[MACE-MPA-0 (machine-learned potential)] BaTi2As2O in P4/mmm, #123, N atom occupying an O lattice site, 1/4 substitution: substitutional energy = 2.37 eV
[r2SCAN] greenockite (CdS), Ga atom occupying a Cd lattice site, 1/18 substitution: substitutional energy = 1.11 eV
[PBEsol] Ag in Fm-3m, Pd substituting for Ag, 1 in 27: substitutional energy = -0.14 eV
[SevenNet-0 (machine-learned potential)] Al2InGaO6 in R3, #146, Zn atom occupying a Ga lattice site, 1/4 substitution: substitutional energy = 2.20 eV
[PBEsol] Ge5SiN8 in I-4, #82, Sb atom occupying a Ge lattice site (site 2 of 2), 1/10 substitution (remark: doubtful: it includes the strain energy of another functional's geometry): substitutional energy = 3.97 eV
[PBEsol] Ba3SrNb2O9 in P-3m1, N substituting for O (6-fold site), 1 in 18: substitutional energy = 5.11 eV
[PBEsol+D3] InGa3N4 in P3m1, #156, Cd atom occupying a Ga lattice site (site 1 of 3), 1/12 substitution (remark: doubtful: it includes the strain energy of another functional's geometry): substitutional energy = 3.29 eV
[SevenNet-0 (machine-learned potential)] InN in F-43m, Sn substituting for In, 1 in 16: substitutional energy = -0.11 eV
[PBE] La5YO9 in R3, N substituting for O (site 2 of 5), 1 in 18: substitutional energy = 5.72 eV
[optB86b-vdW] WN in P3m1, #156, C atom occupying a N lattice site, +1.2% biaxial strain in the (0001) plane, 1/18 doping (remark: doubtful: it includes the strain energy of another functional's geometry): substitutional energy = -0.37 eV
[SevenNet-l3i5 (machine-learned potential)] HfZr3O8 in Pmm2, #25, N atom occupying an O lattice site (site 6 of 6), 1/16 substitution: substitutional energy = 5.41 eV
[r2SCAN] B2 MgY in Pm-3m, #221, Ag atom occupying an Y lattice site, 1/16 substitution: substitutional energy = 0.81 eV
[vdW-DF-cx] CaZn2Sb2 in P-3m1, Te substituting for Sb, 1 in 12 (remark: doubtful: it includes the strain energy of another functional's geometry): substitutional energy = 0.03 eV
[SevenNet-l3i5 (machine-learned potential)] diamond cubic Si, As on a lattice site, 1/32 substitution: substitutional energy = 0.54 eV
[PBEsol] Zr4Co7Si6 in Im-3m, Pt substituting for Co (6-fold site), 1 in 14: substitutional energy = -0.95 eV
[optB88-vdW] Hf2SSeTe2 in P3m1, #156, Cl atom occupying a S lattice site, 1/4 substitution (remark: doubtful: it includes the strain energy of another functional's geometry): substitutional energy = -0.10 eV
[TPSS] KLaHf2O6 in I-42m, #121, Sc atom occupying a La lattice site, 1/4 substitution (remark: doubtful: it includes the strain energy of another functional's geometry): substitutional energy = 1.15 eV
[r2SCAN] RuIrO4 in Cmmm, #65, N atom occupying an O lattice site (next to 2 Ir and 1 Ru), -1.5% biaxial strain in the (100) plane ({110} in the parent tetragonal cell), 1/16 doping (remark: doubtful: it includes the strain energy of another functional's geometry): substitutional energy = 2.17 eV
[PBEsol] CoNiB2 in C2/m, #12, Mn atom occupying a Ni lattice site, 1/6 substitution: substitutional energy = -0.60 eV
[PBE] Mg2Zn3O5 in R-3m, Ag substituting for Zn (site 2 of 2), 1 in 12: substitutional energy = 3.31 eV
[optB88-vdW] Cs3RbF4 in Pm-3m, #221, K atom occupying a Rb lattice site, 1/4 substitution (remark: doubtful: it includes the strain energy of another functional's geometry): substitutional energy = 0.09 eV
[PBE] In2GaPAs2 in Imm2, #44, Ti atom occupying an In lattice site (next to 4 As), 1/10 substitution: substitutional energy = 0.04 eV
[PET-OMAD-S (machine-learned potential)] Ge3C5 in P-43m, #215, B atom occupying a Ge lattice site, 1/24 substitution: substitutional energy = -0.32 eV
[PBEsol] TiTaNb2C2 in P3m1, #156, vanadium atom occupying a Ta lattice site, 1/4 substitution: substitutional energy = 0.42 eV